TaNbW2B2 (space group Pm)
functional: r2SCAN meta-GGA
volume: 13.7 Å³ per atom

Fr4Na4Te3Se (space group I4mm)
functional: r2SCAN meta-GGA
volume: 40.2 Å³ per atom

La3FeBi (space group R3m), -2% biaxial strain in the (0001) plane
functional: DFT-LDA
density of states within about 0.2 eV of the Fermi level: 0.845 states/eV per atom
energy relative to the unstrained cell: 8.923 meV/atom
mean in-plane stress, positive in tension: -2.630 GPa

MoVS3Se (space group P3m1)
functional: r2SCAN+D3(BJ)
formation energy: -1.01 eV per atom